Simulation summary

At the r2SCAN meta-GGA level, PrZnGa (space group P63/mmc) shows a product of resistivity and electron mean free path along the least favourable axis of 43.4 ×10⁻¹⁶ Ω m².
According to r2SCAN meta-GGA, Pd$_{2}$PtCd (space group Cmmm) has a product of resistivity and electron mean free path along the least favourable axis of 12.3 ×10⁻¹⁶ Ω m².
At the r2SCAN meta-GGA level, AgZn$_{11}$Ga$_{17}$ (space group Cm) shows a product of resistivity and electron mean free path along the least favourable axis of 18.1 ×10⁻¹⁶ Ω m².
According to r2SCAN meta-GGA, Ag$_{5}$Zn$_{2}$Sn (space group I4/mmm) has a product of resistivity and electron mean free path along the least favourable axis of 12.6 ×10⁻¹⁶ Ω m².
At the r2SCAN meta-GGA level, Ca2Ni3 (space group Cmce) shows a product of resistivity and electron mean free path along the least favourable axis of 40.1 ×10⁻¹⁶ Ω m².
According to r2SCAN meta-GGA, MgAg$_{6}$Au (space group P4/mmm) has a product of resistivity and electron mean free path along the least favourable axis of 11.9 ×10⁻¹⁶ Ω m².
At the r2SCAN meta-GGA level, ScRhGa (space group Pnma) shows a product of resistivity and electron mean free path along the least favourable axis of 21.5 ×10⁻¹⁶ Ω m².
At the r2SCAN meta-GGA level, La$_{8}$MgZn$_{2}$ (space group C2/m) shows a product of resistivity and electron mean free path along the least favourable axis of 32.9 ×10⁻¹⁶ Ω m².
At the r2SCAN meta-GGA level, Hf3Co2In3 (space group P-62m) shows a product of resistivity and electron mean free path along the least favourable axis of 26.5 ×10⁻¹⁶ Ω m².
At the r2SCAN meta-GGA level, Sc$_{3}$Cu$_{2}$Ag$_{3}$ (space group P-62m) shows a product of resistivity and electron mean free path along the least favourable axis of 22.8 ×10⁻¹⁶ Ω m².
At the r2SCAN meta-GGA level, Y$_{2}$ZrCo$_{9}$ (space group R-3m) shows a product of resistivity and electron mean free path along the least favourable axis of 16.2 ×10⁻¹⁶ Ω m² and a current spin polarization of 58 %.
According to r2SCAN meta-GGA, Sr2PdPt4Ga3 (space group P-4m2) has a product of resistivity and electron mean free path along the least favourable axis of 23.3 ×10⁻¹⁶ Ω m².